| compound | theory | remark | nearest-neighbor Co–W distance in charge state +1 [Å] | net atomic charge of Co from Bader analysis, charge state +1 [e] | total spin magnetization for charge state 0 [Bohr magnetons] | nearest-neighbor Co–Se distance in charge state 0 [Å] | net atomic charge of Co from Bader analysis, charge state 0 [e] | total spin magnetization for charge state -1 [Bohr magnetons] |
|---|---|---|---|---|---|---|---|---|
| Co interstitial inside the layer of free-standing monolayer 2H-WSe₂ | HSE06 | the same atoms are lower as another defect; such sites, shapes and spins missed their lab check | 2.26 | 0.10 | 1 | 2.24 | -0.04 | 0.0 |